First-principles data

Crystal	Space group	System	Functional	Surface energy [J/m²]
MnVTe3	P21/m	(20-1) surface	DFT-r2SCAN	0.32
Pt2Rh2Re	C2/m	(10-1) face	DFT-r2SCAN	2.58
orthorhombic perovskite ZrSrO3	Pnma	(121) face	DFT-r2SCAN	1.32
zincblende BeTe	-	(110) face	DFT-r2SCAN	0.45